Calculations on an O atom (neighbours Ga at 1.81 Å (which has 4 O), Zn at 1.93 Å (5 O), Zn at 2.01 Å (3 O); 2.6 Å from the defect) at interstitial H (charge -1; as H on metal; nearest metals Zn at 1.6 Å, Zn at 1.8 Å, Ga at 2.6 Å, Zn at 2.7 Å and In at 3.2 Å) in amorphous InGaZnO4 (a-InGaZnO4) with LAK ΔSCF on r2SCAN geometries (remark: not checked against measurements; a learned potential made the glass; usually not the lowest form at this charge; without the cell's charged background, about 0.2 eV higher per unit of positive charge) yield a core-level O 1s binding-energy shift (relative to its element's mean in the defect-free film) of -0.78 eV.